Calculated properties

We ran r2SCAN+rVV10 on Cs$_{3}$LuCl$_{6}$ in P2$_{1}$/c and found that its volume per atom is 36.4 Å³ per atom.

We ran r2SCAN+rVV10 on KCaInSb$_{2}$ in Cmme and found that its volume per atom is 37.2 Å³ per atom.

We ran r²SCAN on Sc$_{2}$Fe$_{3}$Co in P6$_{3}$/mmc and found that its volume per atom is 14.5 Å³ per atom.

We ran r2SCAN+U on Li2MnFeO4 in C2/c and found that its volume per atom is 9.2 Å³ per atom.